Calculated properties

the aqueous cleavage of the Si-O bond of Si(OSiH3)F2-OSiH3 (a cluster model of SiO2) by OH⁻ with N(CH3)4⁺, 3 further explicit waters, etchant at 1 mol/L, its parts already together, an alternative to the lowest path found, associative path / ωB97M-V/SMD//B3LYP-D4 (remark: this method missed its lab check) / effective activation Gibbs energy at 25 °C (maximum rise above the lowest preceding minimum, reactants included) 65.6 kJ/mol
D022 NbNi<sub>3</sub>, cell and coordinates from the r²SCAN meta-GGA / r2SCAN+SOC / specific Sharvin conductance, (001) plane 0.471 ×10¹⁵ S/m² / specific Sharvin conductance, (100) plane 0.573 ×10¹⁵ S/m² / specific Sharvin conductance, (110) plane 0.629 ×10¹⁵ S/m² / specific Sharvin conductance, (101) plane 0.556 ×10¹⁵ S/m² / specific Sharvin conductance, (111) plane 0.610 ×10¹⁵ S/m²